A Cd-on-In substitution (CdIn) in InP (1 of 16 replaced) was studied in DFT-PBEsol, where its calculated maximum gap around the Fermi energy equals 0.575 eV and its calculated HOMO-LUMO gap equals 0.000 eV. Experiment gives undoped InP (zincblende, F-43m) a band gap of 1.34 eV (300 K, direct).
A neutral P-site vacancy (VP) (next to 1 Al, 1 Ga and 2 In) in In2AlGaP3As in Amm2, No. 38 (supercell size: 32 atoms) was studied in DFT-PBEsol, where its calculated maximum gap around the Fermi energy equals 0.380 eV and its calculated HOMO-LUMO gap equals 0.000 eV.